Crystal, System, Method, Remark, Result
wurtzite Al0.75Sc0.25N with Ga on 16.7% of the cation sites, "stress-free, one quasi-random Al28Sc12Ga8N48 cell", r2SCAN meta-GGA, -, "ε11^S (static, ⊥ c) 9.38; static dielectric constant along c at fixed strain 12.02"
a 5-atom Ir cluster on bare wurtzite ZnO(10-10), "lowest form found, unreacted with the surface", DFT (PBEsol), "the same calculation in r2SCAN+rVV10 missed its lab check; a larger cell may hold a lower, longer shape; rests on an intact structure that is metastable against reacting with the surface; the flat form isn't level", Eb/n relative to isolated adatoms (positive = attractive) 2.62 eV; detachment energy of one atom to an isolated adatom 3.54 eV; energy per atom above the bulk-metal reference 2.69 eV; cluster binding energy per atom with respect to atoms in vacuum (> 0 if bound) 5.69 eV
hafnon (HfSiO4), "substitutional N impurity at the O site, charge 0, Cs symmetry, atom: the defect's N, with 1 Si and 2 Hf as neighbours", r2SCAN meta-GGA, -, largest eigenvalue of the on-site force-constant matrix (all other atoms held fixed) 41.4 eV/Å²; second-largest eigenvalue of the single-atom Hessian (all other atoms frozen) 12.3 eV/Å²; self-force constant along the softest principal axis with the rest of the lattice frozen 6.38 eV/Å²
In-Zn-O in the amorphous phase (In:Zn at. ratio 1:2), "O atom (bonded to 3 In and 1 Zn; to 2 In and 2 Zn without the defect; 3.70 Å from the defect) at interstitial H (charge -1; as a hydroxyl; nearest metals Zn at 2.5 Å, Zn at 2.5 Å, Zn at 2.7 Å, In at 2.9 Å and Zn at 3.1 Å)", LAK on r2SCAN geometries, "such values missed their lab check; a learned potential made the glass; it may ionize in a larger cell; metals trap two of the electrons, and in HSE06 such forms are almost never as stable as charge +1; includes a lasting rearrangement of the glass", ¹⁷O quadrupole coupling C_Q (eQV_zz/h) 5.51 MHz